Computed values

Formula; Symmetry; Case; Theory; Result
tetragonal Mo3B2; No. 127; -; r2SCAN; formation energy -0.4 eV/atom
HfTiIr6; P4/mmm; -; r2SCAN; "density 19.39 g/cm³; energy above competing phases 5 meV/atom; cohesive energy 7.53 eV/atom; states at Fermi level 0.67 per eV per atom"
tetragonal ordered Mg0.5Cd0.25Zn0.25S; No. 121; temperature: 300; Boltzmann equation in the hybrid HSE06; "mean lattice thermal conductivity at 300 K by the Boltzmann equation in HSE06 10.56 W/(m K); lattice thermal conductivity in its worst direction at 300 K by the Boltzmann equation in HSE06 8.62 W/(m K); ratio of the best direction's lattice thermal conductivity to the worst's at 300 K by the Boltzmann equation in HSE06 1.34; mean width of the phonons, as a share of their frequency, at 300 K by the Boltzmann equation in HSE06 1.12 %; share of the lattice thermal conductivity that is tunnelling between modes at 300 K by the Boltzmann equation in HSE06 1.25 %"
orthorhombic AlSiCN; No. 31; -; r2SCAN; "lattice thermal conductivity along a at 300 K by the Boltzmann equation in r2SCAN 295.01 W/(m K); lattice thermal conductivity along b at 300 K by the Boltzmann equation in r2SCAN 242.13 W/(m K); lattice thermal conductivity along c at 300 K by the Boltzmann equation in r2SCAN 240.17 W/(m K); free path beyond which half of the heat is carried at 300 K by the Boltzmann equation in r2SCAN 461.0 nm; mean lattice thermal conductivity with one isotope of each element at 300 K by the Boltzmann equation in r2SCAN 265.88 W/(m K); share of the heat-carrying phonons' scattering that is by four-phonon collisions at 300 K by the Boltzmann equation in r2SCAN 1.5 %"